Computed values

IrAl3 (P6_3/mmc, hexagonal) by r²SCAN -> lattice parameter a 4.270 angstrom, unit cell dimension c 7.745 angstrom; vs experimental value: c = 7.756 Å (Na3As type)
CuAsSe2 (Pna2_1, orthorhombic) by HISS -> calculated direct gap Eg,dir 0.935 eV